Simulation summary

HfLa2NiO6 in P21/c, no. 14 by r2SCAN+U -> volume 13.1 Å³/atom
AsC18CaLi4 in P3m1, no. 156 by r2SCAN -> magnetic moment 0.00 μB/atom
(10-12) AlC2W surface in P63/mmc, no. 194 by r2SCAN -> work function 4.43 eV
CuF4NO in C2/m, no. 12 by r2SCAN+rVV10 -> magnetic moment 0.00 μB/atom